Computed values

Formula & Symmetry & System & Method & Result \\
\hline
monoclinic Sn$_2$PbSiO$_8$ & C2, monoclinic & - & PBE & volume per atom 14.1 A^3/atom \\
orthorhombic Ti$_2$Ta$_2$Si$_3$Ge & Pmm2, orthorhombic & - & MACE-MPA-0 (machine-learned potential) & volume per atom 15.9 A^3/atom \\
tetragonal Li$_{12}$WMoN$_8$ & P-4m2, tetragonal & - & HSE06@PBE & theoretical lowest direct bandgap 4.239 eV \\
rhombohedral GaSbSeTe$_2$ & R3m, rhombohedral & - & PBE+D3(BJ) & electronic density of states at the Fermi level N(E$_F$) 0.162 states/eV per atom \\
monoclinic Fe$_2$CoNiB$_4$ & Pm, monoclinic & (010) plane strained biaxially by +3% & PBEsol & maximum distance from Co to its first-shell neighbors 2.180 Å; out-of-plane strain ε$_⊥$ for the (010) orientation -2.903 % \\
hexagonal CaZn$_5$ & P6/mmm, hexagonal & - & CHGNet 0.3.0 (machine-learned potential) & elastic constant C$_{44}$ 15.53 GPa; Poisson's ratio (Voigt–Reuss–Hill average) 0.372; aggregate compressional wave velocity V$_P$ 3.852 km/s; transverse elastic wave velocity in the polycrystal 1.740 km/s; elastic Debye temperature θ$_D$ 223.4 K \\
monoclinic C$_3$Si$_5$ & Cm, monoclinic & - & PBEsol & electronic density of states near the Fermi level (within about 0.2 eV) 0.226 states/eV per atom \\
Ni2PAs & P-6m2 & +3% biaxial strain in the (0001) plane & PET-OMAD-S (machine-learned potential) & volume per atom 13.5 A^3/atom \\